Co2GaAl in P4/mmm was studied in r²SCAN, where its mean atomic volume equals 12 Å³/atom.
Within r²SCAN, PtGaSi$_{2}$ in R$\bar{3}$m, rhombohedral is found to have a mean atomic volume of 18 Å³/atom.